First-principles data

Calculations on TiGe3O8 (P2) with r2SCAN+rVV10 (remark: doubtful: it includes the strain energy of another functional's geometry) yield an excess enthalpy over a mechanical mixture of Pbcn GeO₂ and Pbcn TiO₂ of 13.43 meV/atom.

With r2SCAN+rVV10, we obtain for orthorhombic TiGeO₄ (Pnc2, orthorhombic) (remark: doubtful: it includes the strain energy of another functional's geometry) an excess enthalpy over a mechanical mixture of Pbcn GeO₂ and Pbcn TiO₂ of 13.45 meV/atom.